Simulation summary

Calculations on an O atom (bonded to 1 In, 1 Ga and 1 Zn; 3.74 Å from the defect) at an O vacancy with one H 3.2 Å away (charge -1; as H on metal; the missing O was bonded to 2 In, 1 Ga and 1 Zn; the metals nearest to the vacant site are Ga at 1.5 Å, In at 1.9 Å, In at 2.1 Å, Ga at 3.7 Å and In at 3.8 Å) in a-In–Ga–Zn–O with cation ratio In:Ga:Zn = 4:1:1 with LAK on r2SCAN geometries (remark: such values missed their lab check; a learned potential made the glass; it may ionize in a larger cell; metals trap two of the electrons, and in HSE06 such forms are almost never as stable as charge +1; includes a lasting rearrangement of the glass) yield a ¹⁷O QCC (C_Q) of 3.16 MHz. With r²SCAN, we obtain for an O atom (bonded to 2 Ga and 1 Zn; 3.79 Å from the defect) at an O vacancy with one H 2.9 Å away (charge -1; as H on metal; the missing O was bonded to 3 In; the metals nearest to the vacant site are In at 1.9 Å, In at 1.9 Å, In at 2.0 Å, Zn at 2.9 Å and Ga at 3.5 Å) in melt-quenched amorphous InGaZnO4 (quench rate 3 K/ps) (remark: such values missed their lab check; a learned potential made the glass; metals trap two of the electrons, and in HSE06 such forms are almost never as stable as charge +1; includes a lasting rearrangement of the glass) a ¹⁷O QCC (C_Q) of 3.13 MHz and a quadrupolar asymmetry of 0.73. Calculations on an O atom (bonded to 3 In and 1 Zn at 1.89 to 2.33 Å) in amorphous In-Zn-O with In:Zn = 2:1 (defect-free, quenched sample 3) with LAK on r2SCAN geometries (remark: such values missed their lab check; a learned potential made the glass) yield a ¹⁷O QCC (C_Q) of 1.38 MHz. With LAK on r2SCAN geometries, we obtain for an O atom (bonded to 2 In and 1 Ga; 2.79 Å from the defect) at an O vacancy (charge 0; the missing O was bonded to 3 In and 1 Zn; nearest metals In at 1.8 Å, In at 2.1 Å, Zn at 2.4 Å, In at 2.4 Å and Ga at 2.9 Å) in amorphous In-Ga-Zn oxide (In:Ga:Zn = 3:1:1) (remark: such values missed their lab check; a learned potential made the glass) a ¹⁷O QCC (C_Q) of 5.77 MHz. With r²SCAN, we obtain for an O atom (bonded to 3 In; 2.14 Å from the defect) at interstitial H (charge +1; as a hydroxyl; nearest metals In at 2.5 Å, In at 2.7 Å, In at 2.9 Å, In at 3.0 Å and In at 3.1 Å) in amorphous In-Ga-O with In:Ga = 3:1 (remark: such values missed their lab check; a learned potential made the glass) a ¹⁷O QCC (C_Q) of 4.08 MHz and a quadrupolar asymmetry of 0.57. With HSE06 on r2SCAN geometries, we obtain for an O atom (bonded to 2 In and 2 Zn; 3.18 Å from the defect) at interstitial H (charge -1; as H on metal; nearest metals In at 1.9 Å, In at 2.0 Å, In at 2.6 Å, In at 3.2 Å and In at 3.5 Å) in amorphous In-Zn-O with In:Zn = 1:1 (remark: such values missed their lab check; a learned potential made the glass; usually not the lowest form at this charge; the sign means little, as η is near 1) a ¹⁷O QCC (C_Q) of 3.59 MHz. Calculations on an O atom (bonded to 4 Zn; 3.26 Å from the defect) at an O vacancy (charge 0; the missing O was bonded to 2 In and 2 Zn; nearest metals In at 1.2 Å, Zn at 2.0 Å, In at 2.5 Å, Zn at 2.7 Å and Zn at 3.6 Å) in amorphous In-Zn-O with In:Zn = 1:5 with HSE06 on r2SCAN geometries (remark: such values missed their lab check; a learned potential made the glass) yield a ¹⁷O QCC (C_Q) of 1.79 MHz. With r2SCAN with semicore states, we obtain for an O atom (bonded to 2 Ga and 1 Zn at 1.86 to 1.95 Å) (the higher in coupling of 2 such) in amorphous Ga-Zn-O with Ga:Zn = 2:1 (defect-free, quenched sample 5) (remark: such values missed their lab check; a learned potential made the glass) a ¹⁷O QCC (C_Q) of 5.87 MHz. With LAK on r2SCAN geometries, we obtain for an O atom (bonded to 1 In, 1 Ga and 1 Zn; 2.93 Å from the defect) at interstitial H (charge +1; as a hydroxyl; nearest metals Zn at 2.4 Å, In at 2.6 Å, Zn at 2.8 Å, Ga at 3.2 Å and Ga at 3.4 Å) in amorphous In-Ga-Zn oxide (In:Ga:Zn = 3:2:1) (remark: such values missed their lab check; a learned potential made the glass) a ¹⁷O QCC (C_Q) of 4.77 MHz. With LAK on r2SCAN geometries, we obtain for an O atom (bonded to 2 In and 2 Ga at 1.87 to 2.56 Å) in amorphous In-Ga-O with In:Ga = 1:1 (defect-free, quenched sample 5) (remark: such values missed their lab check; a learned potential made the glass; the sign means little, as η is near 1) a ¹⁷O QCC (C_Q) of -2.86 MHz. Calculations on an O atom (bonded to 2 In and 2 Zn; 3.38 Å from the defect) at an O vacancy (charge +2; the missing O was bonded to 1 In, 1 Ga and 1 Zn; nearest metals Ga at 1.8 Å, Zn at 2.1 Å, In at 2.4 Å, Zn at 3.3 Å and In at 3.4 Å) in a-In–Ga–Zn–O with cation ratio In:Ga:Zn = 5:1:3 with HSE06 on r2SCAN geometries (remark: such values missed their lab check; a learned potential made the glass) yield a ¹⁷O QCC (C_Q) of 2.56 MHz. Calculations on an O atom (bonded to 1 In and 3 Zn; 3.40 Å from the defect) at an O vacancy holding two H (charge +2; as one H on metal and a hydroxyl; the missing O was bonded to 1 In and 2 Zn; nearest metals Zn at 1.9 Å, Zn at 2.0 Å, In at 2.2 Å, Zn at 2.7 Å and Zn at 3.1 Å) in amorphous In-Ga-Zn oxide (In:Ga:Zn = 5:1:6) with r²SCAN (remark: such values missed their lab check; a learned potential made the glass) yield a ¹⁷O QCC (C_Q) of 2.08 MHz and a quadrupolar asymmetry of 0.29. Calculations on an O atom (bonded to 1 In and 2 Ga; 3.84 Å from the defect) at interstitial H (charge -1; as H on metal; nearest metals In at 1.8 Å, Ga at 2.2 Å, Ga at 2.5 Å, Ga at 2.7 Å and In at 2.8 Å) in a-In–Ga–Zn–O with cation ratio In:Ga:Zn = 1:4:1 with LAK on r2SCAN geometries (remark: such values missed their lab check; a learned potential made the glass; usually not the lowest form at this charge; includes a lasting rearrangement of the glass) yield a ¹⁷O QCC (C_Q) of 3.94 MHz. With HSE06 on r2SCAN geometries, we obtain for an O atom (bonded to 3 Ga; 2.52 Å from the defect) at interstitial H (charge +1; as a hydroxyl; nearest metals Ga at 2.3 Å, In at 2.4 Å, Ga at 2.5 Å, In at 2.7 Å and Ga at 2.8 Å) in amorphous In-Ga-O with In:Ga = 1:5 (remark: such values missed their lab check; a learned potential made the glass) a ¹⁷O QCC (C_Q) of 4.69 MHz. Calculations on an O atom (bonded to 2 Ga and 1 Zn at 1.84 to 1.97 Å) (the higher in coupling of 2 such) in amorphous Ga-Zn oxide (Ga:Zn = 1:1) (defect-free, quenched sample 3) with r2SCAN with semicore states (remark: such values missed their lab check; a learned potential made the glass) yield a ¹⁷O QCC (C_Q) of 6.00 MHz. With LAK on r2SCAN geometries, we obtain for an O atom (bonded to 1 In and 2 Ga at 1.80 to 2.39 Å) in amorphous In-Ga-O with In:Ga = 1:2 (defect-free, quenched sample 6) (remark: such values missed their lab check; a learned potential made the glass) a ¹⁷O QCC (C_Q) of 4.65 MHz. With r²SCAN, we obtain for an O atom (bonded to 2 In and 2 Ga; 3.95 Å from the defect) at interstitial H (charge +1; as a hydroxyl; nearest metals In at 2.5 Å, In at 2.7 Å, In at 2.7 Å, In at 2.8 Å and In at 2.9 Å) in amorphous In-Ga-O with In:Ga = 2:1 (remark: such values missed their lab check; a learned potential made the glass) a ¹⁷O QCC (C_Q) of 2.78 MHz and a quadrupolar asymmetry of 0.71. With LAK on r2SCAN geometries, we obtain for an O atom (bonded to 2 In and 2 Zn; 3.61 Å from the defect) at an O vacancy (charge 0; the missing O was bonded to 2 In and 2 Zn; nearest metals Zn at 1.7 Å, In at 2.1 Å, In at 2.1 Å, Zn at 2.7 Å and Zn at 3.3 Å) in amorphous In-Zn oxide (In:Zn = 1:2) (remark: such values missed their lab check; a learned potential made the glass; it may ionize in a larger cell) a ¹⁷O QCC (C_Q) of 2.24 MHz. With r²SCAN, we obtain for an O atom (bonded to 2 Ga and 2 Zn; 2.85 Å from the defect) at an O vacancy holding two H (charge +2; as one H on metal and a hydroxyl; the missing O was bonded to 2 Ga and 1 Zn; nearest metals Ga at 1.9 Å, Ga at 1.9 Å, Ga at 2.9 Å, Zn at 3.0 Å and Zn at 3.3 Å) in amorphous Ga-Zn-O with Ga:Zn = 1:2 (remark: such values missed their lab check; a learned potential made the glass) a ¹⁷O QCC (C_Q) of -1.69 MHz and a quadrupolar asymmetry of 0.82. With r²SCAN, we obtain for an O atom (bonded to 1 Ga and 2 Zn; to 2 Ga and 2 Zn without the defect; 3.21 Å from the defect) at interstitial H (charge +1; as a hydroxyl; nearest metals Ga at 2.3 Å, Ga at 2.5 Å, Zn at 2.6 Å, Ga at 2.6 Å and Zn at 3.1 Å) in amorphous Ga-Zn-O with Ga:Zn = 5:1 (remark: such values missed their lab check; a learned potential made the glass) a ¹⁷O QCC (C_Q) of 4.94 MHz and a quadrupolar asymmetry of 0.76. With LAK on r2SCAN geometries, we obtain for an O atom (bonded to 3 Ga; 2.36 Å from the defect) at an O vacancy holding one H (charge -1; as H on metal; the missing O was bonded to 3 Ga; nearest metals Ga at 1.4 Å, Ga at 1.7 Å, Ga at 2.1 Å, Ga at 3.1 Å and Ga at 3.5 Å) in amorphous Ga2O3 (remark: such values missed their lab check; a learned potential made the glass; metals trap two of the electrons) a ¹⁷O QCC (C_Q) of 5.14 MHz. With r2SCAN with semicore states, we obtain for an O atom (bonded to 4 In at 2.15 to 2.23 Å) in amorphous In2O3 (defect-free, quenched sample 6) (remark: such values missed their lab check; a learned potential made the glass) a ¹⁷O QCC (C_Q) of 1.27 MHz. Calculations on an O atom (bonded to 4 In; 3.08 Å from the defect) at interstitial H (charge -1; as a hydroxyl; nearest metals Zn at 2.5 Å, In at 2.6 Å, In at 2.9 Å, In at 2.9 Å and In at 3.0 Å) in amorphous In-Zn-O with In:Zn = 5:1 with LAK on r2SCAN geometries (remark: such values missed their lab check; a learned potential made the glass; it may ionize in a larger cell; metals trap two of the electrons, and in HSE06 such forms are almost never as stable as charge +1) yield a ¹⁷O QCC (C_Q) of 1.66 MHz. With LAK on r2SCAN geometries, we obtain for an O atom (bonded to 3 Ga at 1.84 to 1.95 Å) in a-In–Ga–Zn–O with cation ratio In:Ga:Zn = 2:3:1 (defect-free, quenched sample 6) (remark: such values missed their lab check; a learned potential made the glass) a ¹⁷O QCC (C_Q) of 5.94 MHz. Calculations on an O atom (bonded to 1 In, 1 Ga and 2 Zn at 1.92 to 2.23 Å) in a-In–Ga–Zn–O with cation ratio In:Ga:Zn = 1:3:6 (defect-free, quenched sample 5) with r2SCAN with semicore states (remark: such values missed their lab check; a learned potential made the glass) yield a ¹⁷O QCC (C_Q) of 3.09 MHz. With r²SCAN, we obtain for an O atom (bonded to 3 In and 1 Zn; 3.48 Å from the defect) at interstitial H (charge +1; as a hydroxyl; nearest metals Zn at 2.4 Å, In at 2.5 Å, Zn at 2.7 Å, In at 2.7 Å and Ga at 3.0 Å) in amorphous In-Ga-Zn oxide (In:Ga:Zn = 2:1:3) (remark: such values missed their lab check; a learned potential made the glass; includes a lasting rearrangement of the glass) a ¹⁷O QCC (C_Q) of 3.42 MHz and a quadrupolar asymmetry of 0.41. With r2SCAN with semicore states, we obtain for an O atom (bonded to 1 Ga and 3 Zn at 1.89 to 2.01 Å) in amorphous Ga-Zn oxide (Ga:Zn = 1:5) (defect-free, quenched sample 5) (remark: such values missed their lab check; a learned potential made the glass) a ¹⁷O QCC (C_Q) of 2.79 MHz. Calculations on an O atom (bonded to 4 In at 2.13 to 2.30 Å) in a-In–Ga–Zn–O with cation ratio In:Ga:Zn = 10:1:1 (defect-free, quenched sample 5) with LAK on r2SCAN geometries (remark: such values missed their lab check; a learned potential made the glass) yield a ¹⁷O QCC (C_Q) of -2.20 MHz. With r²SCAN, we obtain for an O atom (bonded to 2 In and 2 Zn; 3.95 Å from the defect) at an O vacancy (charge 0; the missing O was bonded to 1 In and 3 Ga; nearest metals Ga at 1.4 Å, In at 2.0 Å, Ga at 2.3 Å, Ga at 2.6 Å and Ga at 3.5 Å) in a-In–Ga–Zn–O with cation ratio In:Ga:Zn = 1:2:1 (remark: such values missed their lab check; a learned potential made the glass) a ¹⁷O QCC (C_Q) of -2.00 MHz and a quadrupolar asymmetry of 0.68. Calculations on an O atom (bonded to 2 In, 1 Ga and 1 Zn; 3.73 Å from the defect) at an O vacancy (charge +2; the missing O was bonded to 1 In, 2 Ga and 1 Zn; nearest metals In at 1.9 Å, Ga at 2.2 Å, Zn at 2.2 Å, Ga at 2.3 Å and Zn at 2.9 Å) in a-In–Ga–Zn–O with cation ratio In:Ga:Zn = 2:1:1 with HSE06 on r2SCAN geometries (remark: such values missed their lab check; a learned potential made the glass) yield a ¹⁷O QCC (C_Q) of 2.07 MHz. With LAK on r2SCAN geometries, we obtain for an O atom (of a hydroxyl; neighbours Ga at 1.96 Å (which has 3 O), Zn at 2.01 Å (5 O), Zn at 2.20 Å (4 O); H at 1.000 Å; 1.0 Å from the defect) at an O vacancy holding two H (charge +2; as one H on metal and a hydroxyl; the missing O was bonded to 2 Ga and 2 Zn; nearest metals Zn at 1.5 Å, Ga at 1.9 Å, Zn at 2.2 Å, Ga at 2.3 Å and Ga at 3.3 Å) in amorphous In-Ga-Zn oxide (In:Ga:Zn = 1:3:2) (remark: such values missed their lab check; a learned potential made the glass) a ¹⁷O QCC (C_Q) of -3.80 MHz and a quadrupolar asymmetry of 0.70.